1. HfO₂ (amorphous, 6.7 surface OH per nm²), C atom (bonded to 2 H, C and S) of intact adsorbed BuSH, coverage 0.84 per nm²: HSE06 ΔSCF on r2SCAN+rVV10 geometries (remark: not checked against measurements; one small patch, and a learned potential made the glass) core-level C 1s binding-energy shift (relative to C bonded to 2 H, C and S in gaseous BuSH) -1.03 eV